Within r²SCAN+rVV10, a rock-salt KI(100)/orthorhombic Sr<sub>2</sub>Si(100) junction is found to have a work of separation (WoS) of 0.483 J m⁻², a shortest nearest-neighbour distance across the interface of 3.21 angstrom and an interface dipole potential of 0.253 eV. Within r²SCAN+rVV10, a cubic BaSe(100)/trigonal BaMg<sub>2</sub>Sb<sub>2</sub>(10-11) junction, fit 2 is found to have a work of separation (WoS) of 0.610 J m⁻², a shortest nearest-neighbour distance across the interface of 2.63 angstrom and an interface dipole potential of -0.702 eV.